crystal	space group	theory	lattice constant a [Å]	lattice constant c [Å]	density [g/cm³]	mean distance to the nearest neighbour [Å]
Zr$_2$WSi$_2$ (zirconium tungsten silicide)	P4/mbm, No. 127	r²SCAN	6.698	3.795	8.240	2.562